Within r2SCAN, the tetragonal Si2 Th3(101) surface (space group P4/mbm) (3.6-Å-thick slab) is found to have a surface energy of 1.61 J/m².
Within SevenNet-0 (machine-learned potential), the tetragonal Ag1 Se1 Te2(100) surface (space group I4/mmm) (11.7-Å-thick slab) is found to have a surface energy of 0.13 J/m².
Within RPBE, the rhombohedral Al1 As2 Au1 Li2(11-20) surface (space group R3m) (6.4-Å-thick slab) (remark: doubtful: it includes the strain energy of another functional's geometry) is found to have a surface energy of 0.29 J/m².
Within PBEsol, the cubic Al2 Co1 Ru1(110) surface (space group Fm-3m) (6.2-Å-thick slab) is found to have a surface energy of 2.54 J/m².
the trigonal Cr1 Se2 Ti1(10-10) surface (space group P-3m1) (6.4-Å-thick slab) was studied in MACE-MPA-0 (machine-learned potential), where its surface energy equals 0.42 J/m².
Within PBE, the hexagonal N3 Ta2 W1(10-10) surface (space group P-62m) (13.4-Å-thick slab) (remark: doubtful: it includes the strain energy of another functional's geometry) is found to have a surface energy of 2.45 J/m².
the monoclinic Al2 Cu1 Ni1(010) surface (space group Cm) (7.3-Å-thick slab) was studied in PBE, where its surface energy equals 1.66 J/m².
the orthorhombic B1 Co2 P1 W2(010) surface (space group Pmn2_1) (17.5-Å-thick slab) was studied in MACE-MPA-0 (machine-learned potential), where its surface energy equals 2.67 J/m².